{"compound": "Mg4O8PbSn", "space_group": "F-43m", "method": "PBEsol+D3(BJ)", "remark": "doubtful: it includes the strain energy of another functional's geometry", "energy relative to the composition-weighted average of Mg2PbO4 and Mg2SnO4 in their Fd-3m forms [meV per atom]": 3.367}